Calculated properties

| Formula | Symmetry | System | Method | Remark | Result |
|---|---|---|---|---|---|
| rhombohedral Na4RuH6 | R-3c | Re atom occupying a Ru lattice site, 1 in every 4 substituted | PBEsol+SOC | doubtful | total spin moment m_s of the cell 0.476 μB; maximum spin magnetic moment on a single atom 0.370 μB; magnitude of the largest atomic orbital magnetic moment 0.502 μB |
| La2Ni2O5 | C2/c | - | DFT (r2SCAN) | - | volume per atom 13 Å3/atom |
| Zn11CdS2Se10 | R3 | far pair | hybrid DFT (HSE06) | - | calculated largest E_g near the Fermi energy 2.348 eV; calculated E_gap (HOMO-LUMO) 2.348 eV |
| trigonal RuCoCu2Al6 (11-20) surface | P3m1 | 8.2-Å-thick slab | BLYP | - | DOS within ~0.2 eV of E_F 0.480 states/eV per atom |
| monoclinic MnCoFe6Pt2Ni6 | Cm | - | hybrid DFT (HSE06) | doubtful: it includes the strain energy of another functional's geometry | formation energy referenced to the Cm phases of MnFe3PtNi3 and CoFe3PtNi3 -15.56 meV/atom |
| Cs4RhO4 | I4/m | F substituting for O, 1 in 16 | r2SCAN+rVV10 | not the ground state | energy of substitution -2.0 eV |
| Ga3AlAs4 | P3m1 | Bi substituting for As (site 1 of 4), 1 in 16 | DFT (PBEsol) | - | energy of substitution 1.1 eV |
| monoclinic CdSn2O2Br2 | C2/m | nanosheet, 2L | HSE12s | - | calculated energy gap 2.9 eV |